Calculated properties

compound & symmetry & case & method & result \\
\hline
K$_2$Cd$_2$SnP & #129 & - & r2SCAN & mass density 4.35 g/cm^3; ΔE vs. competing phases 37 meV per atom; crystal binding energy relative to isolated atoms 2.08 eV/atom; DOS at E$_F$ 0.15 per eV per atom \\
TlAgCdSe$_2$ & #10 & - & HSE06 & calculated E$_g$^dir 0.94 eV \\
ordered La$_3$In$_{0.5}$Ga$_{0.5}$ & #123 & - & r2SCAN+rVV10 & mean atomic volume 30.7 Å³ per atom \\
LiLuF4 & I41/a & - & r2SCAN & isotopically pure average lattice thermal conductivity at room temperature (r2SCAN, BTE) 5.34 W/(m·K); proportion of heat-carrying phonon scattering due to four-phonon interactions in an r2SCAN BTE calculation at room temperature 6 % \\
ordered KCd$_{0.5}$Zn$_{0.5}$Sb & #51 & - & r2SCAN+rVV10 & total magnetic moment per atom 0.00 Bohr magnetons per atom \\
ordered Zr$_{1.5}$Ti$_{0.5}$GeO$_6$ & #5 & - & r2SCAN & mean atomic volume 10.6 Å³ per atom \\
BaTeO$_3$ & #40 & - & r2SCAN & formation enthalpy -2.09 eV/atom \\
Na$_2$ZnSiS$_4$ & #7 & - & a learned potential, harmonic, on a structure that the potential relaxed and DFT didn't & lowest zone-center optical phonon frequency (MLIP, imaginary shown as negative) 64 cm⁻¹; highest Γ-point phonon frequency without LO-TO splitting (machine-learning potential) 569 cm⁻¹; MLIP-predicted frequency of the softest cell-doubling mode (negative for an unstable mode) -29 cm⁻¹; frequency of the most unstable phonon mode with a machine-learned interatomic potential (negative, or 0 if all modes are stable) -29 cm⁻¹; highest phonon frequency from a machine-learned interatomic potential 584 cm⁻¹ \\
SrY$_3$Te$_4$ & #221 & - & r2SCAN & total magnetic moment per atom 0.00 Bohr magnetons per atom \\
Na$_7$Lu$_3$Ti$_2$O$_{12}$ & #3 & - & HSE06 & ΔE vs. competing phases 30 meV per atom \\
LiAg$_3$ & #139 & - & r2SCAN & mass density 8.28 g/cm^3; ΔE vs. competing phases -5 meV per atom; crystal binding energy relative to isolated atoms 2.66 eV/atom; DOS at E$_F$ 0.27 per eV per atom \\
LiAu3 & Pm-3m & - & r2SCAN & mass density 15.23 g/cm^3; ΔE vs. competing phases -25 meV per atom; crystal binding energy relative to isolated atoms 3.33 eV/atom; DOS at E$_F$ 0.29 per eV per atom \\
VWP$_2$ & #44 & wavelength: 633, thickness: 10 & PBEsol, for the best-conducting or the mean polarisation & lowest plasmon energy for the most conductive or the average polarisation 22.17 eV \\
NaLaRuH$_6$ & #216 & - & r2SCAN & mass density 4.61 g/cm^3; ΔE vs. competing phases -121 meV per atom; crystal binding energy relative to isolated atoms 3.41 eV/atom \\
Cs$_6$HTe$_2$F & #225 & - & HSE06 & calculated band gap E$_g$ 3.18 eV \\
Th$_2$PaPt$_4$ & #122 & - & PBE & calculated band gap E$_g$ 0.00 eV \\